With r²SCAN, we obtain for tetragonal BaAuIn$_{6}$ intermetallic in P4/mmm a stiffness coefficient c$_{11}$ of 66.9 GPa, a stiffness coefficient c$_{12}$ of 37.4 GPa, a stiffness coefficient c$_{13}$ of 37.4 GPa, a stiffness coefficient c$_{33}$ of 86.1 GPa, a stiffness coefficient c$_{44}$ of 23.7 GPa and a stiffness coefficient c$_{66}$ of 20.8 GPa.

Calculations on tetragonal BaFeAsO in P4/nmm with r²SCAN yield an average Ba Bader charge of 1.47 e, an average Fe Bader charge of 0.62 e, an average As Bader charge of -0.88 e and an average O Bader charge of -1.21 e.